Within DFT (r2SCAN), Sc3TiSn2C2 (P3m1) is found to have a permittivity at 633 nm (ε1) of -1.5 and a permittivity at 633 nm (ε2) of 18.
Within DFT (r2SCAN), ZnGa9Al2 (P4/mmm) is found to have a permittivity at 633 nm (ε1) of -54 and a permittivity at 633 nm (ε2) of 19.
MgIr4B4 (P4_2/nmc) was studied in DFT (r2SCAN), where its permittivity at 633 nm (ε1) equals 9.8 and its permittivity at 633 nm (ε2) equals 19.
Within DFT (r2SCAN), Y3Pd3InAl2 (Amm2) is found to have a permittivity at 633 nm (ε1) of -0.86 and a permittivity at 633 nm (ε2) of 14.